Computed values

formula & symmetry & case & functional & remark & ⁹¹Zr anisotropic hyperfine coupling constant b (A∥ = a + 2b) [MHz] \\
\hline
monoclinic ZrO2 & P21/c & S on O's site, charge -1, spin 1/2, on the O site with 3 Zr at a mean 2.09 Å, about C1 symmetry, nucleus: Zr with 6 O at 2.15 to 2.29 Å and 1 S at 2.42 Å, with the most spin & DD-PBE0 on HSE06 geometries & hardly checked against measurements for such a metal; the orbital term is left out, and may be large; the isotropic part lacks core polarization & 9.42 \\